interstitial H near the interface of orthorhombic Hf0.5Zr0.5O2(100) on amorphous Al2O3, 3.5 Å into the amorphous Al2O3 from interface 1, bonded to 1 O at charge +1, bonded to 2 Al at charge -1 by TASK (remark: one site in one model; one charge is only metastable; its depth differs with its charge; the same calculation in HSE06 missed its lab check) => thermodynamic transition level (+1/0) with respect to the valence band maximum of orthorhombic Hf₀.₅Zr₀.₅O₂ 5.29 eV
Hf_Si near the o-Hf₀.₅Zr₀.₅O₂(100)/a-SiO₂ interface, at a depth of 1.2 Å in amorphous SiO₂ from interface 2, 4-fold coordinated by O by TASK (remark: one site in one model; its rebonding leaves an atom further out short of a bond; involves a charge at which the stack's own anions bond to each other; the same calculation in HSE06 missed its lab check) => thermodynamic transition level (+2/0) with respect to the valence band maximum of orthorhombic Hf₀.₅Zr₀.₅O₂ 0.47 eV